Calculated properties

Hf2RhCu3 in P4mm, No. 99, at 8 GPa by DFT (PBEsol) => density of states within about 0.2 eV of the Fermi level 0.495 states/eV per atom
Zr2VCN in C2, No. 5 by HSE06 hybrid DFT => density of states within about 0.2 eV of the Fermi level 0.274 states/eV per atom
LaAgAu2 in I4/mmm, No. 139 by mBEEF => density of states within about 0.2 eV of the Fermi level 0.428 states/eV per atom, mean Fermi velocity 6.707 10⁵ m/s
Cu2Al3 in P-3m1 by DFT-LDA => density of states within about 0.2 eV of the Fermi level 0.240 states/eV per atom
TiAg in Pmma by optB86b-vdW => density of states within about 0.2 eV of the Fermi level 0.979 states/eV per atom, mean Fermi velocity 2.949 10⁵ m/s, spin polarisation near the Fermi level 4.67 %, largest spin moment on one atom 0.837 μB
SrZnAgSn2 in I-4m2, on the lattice of SrMgAgSn2 by r2SCAN meta-GGA => density of states within about 0.2 eV of the Fermi level 0.223 states/eV per atom, Drude plasma energy (mean over directions) 4.313 eV, Drude plasma energy (in the basal plane) 4.546 eV, Drude plasma energy (along c) 3.804 eV, resistivity times mean free path, ρλ (mean over directions) 24.92 10⁻¹⁶ Ω m², resistivity times mean free path, ρλ (in the basal plane) 22.86 10⁻¹⁶ Ω m²
AuCu2SbS4 in I-42m, No. 121, -2% strain applied along the [001] axis by MGGAC => density of states within about 0.2 eV of the Fermi level 0.032 states/eV per atom
Sc2TiInO in P4/mmm, No. 123 by WC => density of states within about 0.2 eV of the Fermi level 0.733 states/eV per atom, spin polarisation near the Fermi level -10.73 %, largest spin moment on one atom 0.246 μB
BaMgZnGa2 in I-4m2, No. 119, under uniaxial strain of +2% in the [110] direction, other dimensions fixed by DFT (PBEsol) => density of states within about 0.2 eV of the Fermi level 0.458 states/eV per atom, energy relative to the unstrained cell 2.302 meV/atom, uniaxial stress, positive in tension 1.546 GPa
La2CoRh2Ni in C2/m, No. 12 by DFT (PBEsol) => density of states within about 0.2 eV of the Fermi level 0.777 states/eV per atom
ScTiFe4 in F-43m, No. 216 by r2SCAN+rVV10 (remark: doubtful) => density of states within about 0.2 eV of the Fermi level 0.392 states/eV per atom, spin polarisation near the Fermi level -15.77 %, largest spin moment on one atom 2.517 μB
Hf2AlB6 in P6/mmm, No. 191 by DFT-LDA => density of states within about 0.2 eV of the Fermi level 0.145 states/eV per atom
NbSnSSe3 in P3m1, No. 156 by r2SCAN+rVV10 => density of states within about 0.2 eV of the Fermi level 0.620 states/eV per atom
Ti3TaAl4 in C2, No. 5 by BEEF-vdW (remark: doubtful: the average over energy may be far from the value at the Fermi level itself, and can even change the other way) => density of states within about 0.2 eV of the Fermi level 0.781 states/eV per atom
LuNi4Sn in F-43m, No. 216 by HSE12s => density of states within about 0.2 eV of the Fermi level 0.478 states/eV per atom
TiHf2NbC4 in Pmm2, on the lattice of TiTa2NbC4 by r2SCAN+SOC => density of states within about 0.2 eV of the Fermi level 0.208 states/eV per atom
Pd3SeS5 in P3m1, No. 156 by rVV10 (remark: doubtful) => density of states within about 0.2 eV of the Fermi level 0.389 states/eV per atom
CaCd3O4 in Pm-3m, No. 221 by WC => density of states within about 0.2 eV of the Fermi level 0.110 states/eV per atom
Pt2AgAu in P2/m, No. 10 by DFT (PBEsol) => density of states within about 0.2 eV of the Fermi level 0.493 states/eV per atom, mean Fermi velocity 6.223 10⁵ m/s, shear modulus (Hill average) 60.46 GPa, Young's modulus (Hill average) 165.8 GPa, Poisson's ratio (Hill average) 0.371, longitudinal speed of sound in a polycrystal 4.015 km/s
TiNbMoZn in P4mm, No. 99 by r2SCAN meta-GGA => density of states within about 0.2 eV of the Fermi level 0.821 states/eV per atom, mean Fermi velocity 2.907 10⁵ m/s
TiNbIn in I4mm, No. 107 by r2SCAN+SOC => density of states within about 0.2 eV of the Fermi level 1.118 states/eV per atom, mean Fermi velocity 2.482 10⁵ m/s
CaMgAgY in F-43m, No. 216, +1.2% strain applied along the [110] axis by MS2 => density of states within about 0.2 eV of the Fermi level 0.782 states/eV per atom, mean Fermi velocity 4.241 10⁵ m/s
rock-salt ZnTe in Fm-3m by r2SCAN meta-GGA => density of states within about 0.2 eV of the Fermi level 0.467 states/eV per atom, mean Fermi velocity 6.143 10⁵ m/s
ScAlSi in P-62m, No. 189 by HSE06 hybrid DFT => density of states within about 0.2 eV of the Fermi level 0.339 states/eV per atom